[DD-PBE0 on HSE06 geometries] bixbyite In2O3 (Ia-3), Au on In's site, charge +1, spin 1/2, on the In site with 6 O at a mean 2.18 Å, about Ci symmetry, nucleus: In with 6 O at 2.13 to 2.23 Å, 3.87 Å from the atom with the most spin, mean of 2 alike (remark: this charge is never the stable one; the sign means little, as η is near 1): C_Q(¹¹⁵In) = -108 MHz